According to r2SCAN+rVV10, the etch step (*N)3Si(NH2) + HF(g) + NH3(g) → (*N)3SiF + NH3(g) + NH3(g) (HF replacing NH2, with NH3 as the proton's relay) on amorphous Si3N4 with NH2 and NH surface densities of 4.3 and 4.3 nm⁻² (at the Si that starts bonded to N at 1.72, N at 1.75, N at 1.77 and N at 1.77 Å, whose 1.72 Å bond breaks, 1.16 nm² cell) (remark: this method missed its lab check on barriers; its edge-sharing tetrahedra may be unusually reactive; one patch of a glass that a learned potential made; one site of one small amorphous model; the barrier may be largely the molecule's release from another site; the surface is metastable, as it has a lower form) has an energy barrier from the adsorbed reactants to the transition state of 1.36 eV.

At the rev-vdW-DF2 level, Mg_2 on H-terminated Si(100)-(2×1), one H per dimer atom (lowest form found, unreacted with the surface) (remark: the same calculation in r2SCAN+rVV10 missed its lab check) shows a formation energy per atom with respect to bulk metal of 1.03 eV and a cluster binding energy per atom with respect to atoms in vacuum (> 0 if bound) of 0.35 eV.

At the rev-vdW-DF2 level, an ordered monolayer of C6H6O (R-OH → RO* + ½ H2, R = phenyl) on pristine (0001) facet of Ru (remark: not checked against measurements; a small difference, which magnifies errors; at one density or more, a ring has leant over, and binds through its carbons) shows an incremental reaction energy per added molecule (3.17 → 3.97 nm⁻², negative if exothermic) of -3.2 eV and an incremental reaction energy per added molecule (3.97 → 4.54 nm⁻², negative if exothermic) of 3.3 eV.

At the RPBE ΔSCF on r2SCAN+rVV10 geometries level, a C atom (in C2H5O; bonded to 2 H, O and C) of reacted EtOH (split into C2H5O (on Ti) and H (on Ti)) on bare Ti(0001) (coverage 0.84 per nm²) (remark: its lab check passed, but had no case like this; other products may be lower) shows an E_B(C 1s) (E_F = 0, calibrated to one experimental line) of 286.59 eV.

At the HSE06-D3(BJ)//r2SCAN+rVV10 level, the reaction O-H* + Si2Cl6 → O-Si(SiCl3)Cl2* + HCl (first ligand exchange; SiCl3 = trichlorosilyl) on hydroxylated rutile-SnO2(110) carrying 4.7 terminal OH nm⁻² and 4.7 bridging OH nm⁻² (1.29 nm² cell) (remark: r2SCAN+rVV10 missed its lab check on barriers; a barrierless path may exist; sensitive to the slab's thickness) shows an activation barrier from the adsorbed state of 0.34 eV, a saddle-point energy relative to the separated reactants of -0.31 eV, a backward barrier from the adsorbed products of 0.60 eV and an energetic span δE, max(E_j − E_i) with state j after state i, desorption included of 0.34 eV.

At the r2SCAN+rVV10 level, the GaEt3 + clean Al(111) adsorption system (coverage 0.91 per nm², intact) (remark: at best metastable, as a reacted form is lower in r2SCAN+rVV10) shows a work function shift upon adsorption of -0.10 eV.

According to rev-vdW-DF2, a 6-atom Co cluster on bare rutile TiO2(110) (lowest form found, unreacted with the surface) (remark: the same calculation in r2SCAN+rVV10 missed its lab check; another search's cluster is lower in this method; depends on the slab's thickness) has a formation energy per atom with respect to bulk metal of 1.61 eV and a cluster binding energy per atom with respect to atoms in vacuum (> 0 if bound) of 3.56 eV.

According to r²SCAN, interstitial H near the interface of HfO2 on GaAs(110) (0.2 Å into the GaAs from interface 2, the lower (110) face of GaAs against HfO2, bonded to 1 O at charge +1, bonded to 2 Hf at charge -1) (remark: one site in one model; its depth differs with its charge; the same calculation in HSE06 missed its lab check) has a U_eff (q = 0) of -1.50 eV.

According to rev-vdW-DF2, AlCl3 adsorbed on Al-terminated RuAl(100) precovered with 2.5 acac per nm² (1.61 nm² cell, acac: acetylacetonate) has a shortest bond from adsorbate Al to surface Al of 3.07 Å, a d(Cl_ads–Al_surf), shortest of 2.38 Å and a length of the longest Al-Cl bond within the adsorbed species of 2.42 Å.

According to r²SCAN, rutile GeO2 (P42/mnm) with Ta on 6.25% of the Ge sites (2.2×10²¹ cm⁻³) (periodic array of neutral dopants, at the undoped r2SCAN lattice, no spin-orbit coupling) (remark: not checked against measurements; dopant states pin the Fermi level, so the carrier count is an estimate) has a Fermi energy measured from the bottom of the conduction band of 0.368 eV.

At the binary-encounter-Bethe (BEB) theory on G0W0 levels//ωB97X-D3(BJ) level, gaseous Al(SiH3)3 (name: tris(silyl)aluminium) (remark: not checked against measurements) shows an electron-impact TICS at 70 eV of 17.9 Å², an electron-impact TICS at 100 eV of 16.3 Å², an electron-impact TICS at 200 eV of 11.7 Å², an electron-impact TICS at 500 eV of 6.35 Å² and an electron-impact TICS at 1000 eV of 3.73 Å².

According to RPBE//r2SCAN+rVV10, the etch reaction CdF2(s) + 2 H2(g) → CdH2(g) + 2 HF(g) of bulk CdF2 [Fm-3m] (remark: only r2SCAN+rVV10 has a lab check's verdict) has a net reaction energy per atom removed of 1.88 eV.

At the HSE06-D3(BJ)//r2SCAN+rVV10 with a ωB97M-V cluster correction level, the etch step (*O)3SiF + HF(g) → (*O)2SiF2 + *OH (HF breaking the Si-O back bond) on α-cristobalite SiO2(101) with 4.9 NH2 per nm² (1.63 nm² cell) (remark: r2SCAN+rVV10 missed its lab check on barriers; the surface is metastable, as it has a lower form) shows an energy barrier from the adsorbed reactants to the transition state of 1.53 eV, a relative TS energy (separated reactants = 0) of 0.90 eV and an E_a,rev of 0.72 eV.

At the PBE0-D3(BJ)/SMD//B3LYP-D4 with no outer waters and a literature proton hydration energy level, the reaction of [MoO2(C6H5O2)2] with H2O in water to give [MoO2(C6H4O2)(C6H5O2)(H2O)]⁻ and H⁺ (ligand, in any protonation state: catecholate) (remark: the same calculation in ωB97M-V/SMD missed its lab check; the method's mean absolute error on like measurements is 4.1 log units) shows a pKa (25 °C) of 0.2.

At the RPBE-D3//r2SCAN+rVV10 level, BF3(ads) on bare monoclinic-phase HfO2(001) (coverage 0.95 per nm², reacted: split into BF2 (on Hf and O) and F (on Hf), 1 B-F bond opened) (remark: not checked against measurements; the surface is metastable, as it has a lower form; other products may be lower) shows an energy change on reactive adsorption of the gas-phase molecule (negative if exothermic) of -3.15 eV.

According to r2SCAN+rVV10, layered hexagonal (held flat) AlN with Zn on 16.7% of the cation sites and Hf on 16.7% of the cation sites (clamped to the wurtzite phase's (0001) plane at -1% biaxial strain, one quasi-random Al32Zn8Hf8N48 cell) has a N effective coordination number of 3.3 and an average length of bonds to N of 1.855 Å.